First-principles data

Crystal	Symmetry	System	Method	Remark	Highest phonon wavenumber at q = 0 (without LO–TO splitting) [cm⁻¹]
TiPt₂S₃Se₃	P3m1, #156	-1.5% equibiaxial strain in (0001)	rVV10	without LO-TO splitting	316